{"compound": "hexagonal MgIn2As2(11-20)", "space_group": "P6_3/mmc", "system": "8.1 Å thick film", "method": "HSE06 hybrid DFT", "ionization potential [eV]": 4.46}